Compound; Symmetry; Method; Result
orthorhombic Y3SbO3; #62; HSE06; theoretical smallest direct band-gap energy Eg,dir 1.34 eV
NaSnSi2As3; P63; r2SCAN; "theoretical density 4.35 g/cm^3; energy relative to competing phases 173 meV atom⁻¹; cohesive energy Ec 3.28 eV/atom"
monoclinic NbTi5C6; #12; r2SCAN; incompressibility 272 GPa
orthorhombic InAu2Ag3; #47; r2SCAN; volume per atom 18.1 Å^3/atom
cubic Ga2RuCo; #225; r2SCAN; "shear modulus 96 GPa; elastic modulus 247 GPa"
tetragonal Be2Si2C3; #119; r2SCAN, of the electrons alone, at long wavelengths; "birefringence magnitude 0.019; n 2.616"
tetragonal Cu3Ta; #129; r2SCAN; E_f 0.04 eV/atom
orthorhombic Hf2GdRbO6; #36; r2SCAN, with HSE06's ε∞; static dielectric constant ε0 20.6
rhombohedral Cd2BiSbI4; #160; r2SCAN+rVV10; E_f -0.51 eV/atom
monoclinic Pd5BH4; #12; r2SCAN; E_f -0.11 eV/atom
BaSrO2; Fd-3m; HSE06; theoretical energy gap 3.84 eV
tetragonal Pb4NiCs; #140; r2SCAN, from the Fermi surface; ⟨ωp⟩ 2.77 eV